Calculated properties

zinc blende AgI, under biaxial strain of -3% in the (001) plane; PBE+D4; calculated min. direct gap 1.296 eV [experimental value: unstrained AgI (zincblende, F-43m): band gap 2.8 eV]
LaScSi2O7 (C2); DFT (PBE) (remark: doubtful); directionally averaged hole effective mass (harmonic mean) 2.098 m_e
MgZnIn4O8 (F-43m); PBE0@PBE; calculated electronic band gap 3.87 eV
Pt2In3Ga (P-4m2), at 1.5 GPa; DFT (PBE); (V − V_0)/V_0 -1.502 %
silver yttrium selenide (AgYSe2) (P3m1, trigonal); SevenNet-l3i5 (machine-learned potential); V/N 28.8 A^3/atom
yttrium indium nitride (YInN2) (R-3m, rhombohedral); DFT (PBE); density 6.948 g cm⁻³; average nearest-neighbor distance ⟨d_NN⟩ 2.402 Å; a-axis length 3.443 Å; c-axis lattice parameter 16.18 Å; mean distance between the yttrium site and the 6 closest atoms 2.402 Å
intermetallic Ru5CuAl6 (Cmmm, orthorhombic), -2.4% [001] uniaxial strain; DFT (PBE); calculated electronic band gap 0.00 eV
tantalum arsenide (TaAs) (P6_3/mmc, hexagonal); PET-OMat-S (machine-learned potential); Debye temperature from elastic constants 366.3 K
titanium niobium nitride (Ti3NbN4) (P4/mmm, tetragonal), -1.2% [110] uniaxial strain; SevenNet-l3i5 (machine-learned potential); total energy per atom referenced to zero strain 2.012 meV/atom; uniaxial stress σ (positive in tension) -5.558 GPa
barium zirconium titanium oxide (Ba2ZrTiO6) (Fm-3m, cubic); DFT (PBEsol); V/N 13.5 A^3/atom
SnPt3SSe7 (P3m1, trigonal); r²SCAN+D3(BJ)-ATM; DOS within ~0.4 eV of E_F 0.164 states/eV per atom
ordered Hf0.5Ti0.5S2 (Cmmm, orthorhombic); DFT (r2SCAN); V/N 21.1 A^3/atom